DFT results

r2SCAN predicts that LaY2In in P4/mmm has an enthalpy of formation of -0.3 eV/atom. r2SCAN shifted to the HSE06 gap gives BaF₁₂Hg₃Na₄ in Im3̄, no. 204 a long-wavelength limit of the optical refractive index n_∞ of 1.58, an electronic contribution to the dielectric constant of 2.49, a n at 589 nm of 1.60, a reciprocal dispersive power of 44, a direct absorption onset at α = 1 μm⁻¹ of 4.81 eV and a theoretical absorption onset energy minus bandgap of 0.76 eV. HSE06 predicts that MgO in P3m1, no. 156 has a theoretical E_gap of 5.2 eV. In experiments on MgO (rock-salt, Fm-3m), the band gap is 7.8 eV (approximate). r2SCAN+rVV10 predicts that LaCuSnTeSe2 in Cmcm has an electron effective mass for density of states calculations of 1.7 m0, a 300 K effective density of conduction-band states N_C of 5.8e+19 per cm³, an energy distance from the lowest conduction band to the next of 0.00 eV, a hole effective mass m_p* of 0.82 m0, a hole density-of-states effective mass of 1.9 m0 and an effective density of states at the valence band edge at room temperature of 6.5e+19 per cm³. r2SCAN+U predicts that Ba₄CuO₁₂Re₂ in C2/m, no. 12 has a number of 2p electrons per oxygen atom in filled states of 5.0 and an occupied O 2p band centre relative to the VBM of -2.29 eV. r2SCAN predicts that Ca₂Ge₃Mg₃Zn₃ in P6̄2m, no. 189 has an EFG V_zz (Ca) of -0.90 ×10²¹ V/m², a (V_xx − V_yy)/V_zz at the Ca site of 0.00, a magnitude of the Ca quadrupole coupling constant of 0.890 MHz, a highest zero-field quadrupole resonance frequency of the Ca nuclei of 0.191 MHz, an EFG V_zz (Mg) of -1.29 ×10²¹ V/m² and a (V_xx − V_yy)/V_zz at the Mg site of 0.12. r2SCAN predicts that MgPt₄Si₃Y₂ in P4̄m2, no. 115 has a theoretical E_gap of 0.0 eV. r2SCAN gives Al₃NiPd₂Sc₃ in P6̄2m, no. 189 a bare plasma frequency ω_pl of 4.35 eV, a v_F,rms of 4.18 ×10⁵ m/s, a ρλ of 11.9 ×10⁻¹⁶ Ω m², a minimum unscreened plasma frequency of 3.63 eV, a largest principal plasma frequency of 5.52 eV and an electrical resistivity times electron mean free path (ρ·λ) for transport along the best axis of 7.64 ×10⁻¹⁶ Ω m². HSE06 gives CNbSe₂V in P3m1, no. 156 a theoretical E_gap of 0.0 eV. r2SCAN gives S₄V₂Zn in Ima2, no. 46 a stiffness coefficient c11 of 160 GPa, a stiffness coefficient c12 of 71.0 GPa, a stiffness coefficient c13 of 56.5 GPa, a stiffness coefficient c22 of 126 GPa, a stiffness coefficient c23 of 72.6 GPa and a stiffness coefficient c33 of 162 GPa. r2SCAN gives Mo4Al in I4/m a density of states at the Fermi level of 0.54 per eV per atom. r2SCAN gives InGa7Sn2 in Cmmm a spectral width of the hyperbolic regime of 0.00 eV and a mean interband ε″ (800–2500 nm) of 93. r2SCAN+rVV10 gives CoTe₂ in P6₃mc, no. 186 an imaginary part of the interband dielectric function at 3 eV of 11 and an imaginary part of the interband dielectric function at 5 eV of 4.9. r2SCAN gives InLa₂N in Cmcm, no. 63 an imaginary part of the interband dielectric function at 3 eV of 7.7 and an imaginary part of the interband dielectric function at 5 eV of 7.6. r2SCAN predicts that AlPaPt₂ in P6₃/mmc, no. 194 has a number of 3p electrons per aluminum atom in filled states of 2.1 and an occupied Al 3p band center relative to the Fermi level of -3.55 eV. r2SCAN+U gives CaLa3Co2O8 in Cm a bulk modulus divided by modulus of rigidity of 2.10, a speed of longitudinal sound waves of 6.03 km s⁻¹, a transverse sound velocity of 3.25 km s⁻¹, a Debye sound velocity v_D of 3.63 km s⁻¹, a Debye temp. of 457 K and a κ_L,min of 1.2 W/(m K). r2SCAN+U gives NiO₈P₂Sn in P2₁/m, no. 11 a stiffness coefficient c11 of 131 GPa, a stiffness coefficient c12 of 17.3 GPa, a stiffness coefficient c13 of 38.6 GPa, a stiffness coefficient c22 of 145 GPa, a stiffness coefficient c23 of 6.7 GPa and a stiffness coefficient c33 of 137 GPa. r2SCAN predicts that O₃PdZn in R3̄, no. 148 has an electron effective mass of 1.60 m0. r2SCAN gives CaCoIn₅ in P4/mmm, no. 123 an EFG V_zz (Ca) of 0.47 ×10²¹ V/m², a (V_xx − V_yy)/V_zz at the Ca site of 0.00, a magnitude of the Ca quadrupole coupling constant of 0.462 MHz, a highest zero-field quadrupole resonance frequency of the Ca nuclei of 0.099 MHz, an EFG V_zz (Co) of 0.81 ×10²¹ V/m² and a (V_xx − V_yy)/V_zz at the Co site of 0.00. r2SCAN gives Cu₄La₃Zn₄ in Immm, no. 71 a λ_dip (reflectance) of 400 nm and a reflectance at the dip minimum of 49 %. r2SCAN gives Ca3Ag3Ga8 in Immm an average Ca Bader charge of 1.37 e, an average Ag Bader charge of -0.42 e and an average Ga Bader charge of -0.36 e. r2SCAN+rVV10 predicts that Rb3Dy3PaS8 in R-3m has a shortest Pa–S bond length of 2.74 Å, a shortest Dy–S bond length of 2.75 Å and a shortest Rb–S bond length of 3.32 Å. r2SCAN gives Ni₉VY₂ in P4/mmm, no. 123 a L* (CIELAB colour) of 83, a CIELAB a* (+ red, − green) of -2, a CIELAB yellow-blue coordinate b* of 1 and a chroma C* of 2. r2SCAN+rVV10 predicts that AgBr₄Se in C2/c, no. 15 has an average Ag Bader charge of 0.57 e, an average Se Bader charge of 0.62 e and an average Br Bader charge of -0.30 e.